Q: What does GGA-PBEsol give for RuCo4Ni2 [Cm] (-1.6% isotropic strain within the (010) plane)?
A: The length of lattice vector a is 10.64 Å, the lattice parameter b is 2.511 Å, the c-axis length is 5.993 Å, the ρ_calc is 10.15 g/cc, the avg. NN distance r_NN is 2.400 Å and the minimum first-shell distance around Ru is 2.445 Å.

Q: What does PET-OMat-S (machine-learned potential) give for CoNiCu2 [P3m1]?
A: The compression modulus is 167 GPa.

Q: What does AM05 give for Ti5SnN6 [C2/m]?
A: The theoretical electronic band gap is 0.0 eV.

Task: estimate the GGA-PBEsol result for Ti5SiN8 [F-43m] (-1% isotropic strain within the (001) plane).
Answer: hole effective mass m_h* harmonically averaged over directions 0.566 m_e

Q: What does optB88-vdW give for CaLa2Sc [P-3m1]?
A: The density of states within about 0.2 eV of the Fermi energy is 1.372 states/eV per atom and the mean carrier speed at the Fermi energy is 1.888 10⁵ m/s.

Q: What does r²SCAN give for ordered Mg0.75Hg0.25O [Cmmm]?
A: The theoretical minimum direct band gap is 1.642 eV.

Task: estimate the optB86b-vdW result for chromium tetraboride [Immm] (+1% isotropic strain within the (010) plane).
Answer: density of states within about 0.2 eV of the Fermi energy 0.109 states/eV per atom

Task: estimate the GGA-PBEsol result for rock-salt silicon carbide (+2% isotropic strain within the (001) plane).
Answer: density of states within about 0.2 eV of the Fermi energy 0.153 states/eV per atom, mean carrier speed at the Fermi energy 5.085 10⁵ m/s, elastic strain energy 8.434 meV per atom and avg. in-plane stress (+ = tension) 8.423 GPa

Task: estimate the rev-vdW-DF2 result for NbMoS3Se [P3m1].
Answer: V/N 19 A^3/atom

Task: estimate the HSE06@PBE result for ordered GaSe0.25S0.75 [P3m1] (+1.6% isotropic strain within the (0001) plane).
Answer: theoretical electronic band gap 1.7 eV

Task: estimate the LDA result for Ag3Co3Sn2 [R3m] (FM).
Answer: density of states within about 0.4 eV of the Fermi energy 0.980 states/eV per atom, spin polarisation in the vicinity of the Fermi level -45.88 % and max. atomic spin moment m_s 1.127 μ_B

Q: What does GFN1-xTB (tight binding) give for platinum disulfide [P-3m1]?
A: The frequency of the lowest Γ-point optical mode (negative values denote imaginary frequencies) is -242.7 cm^-1.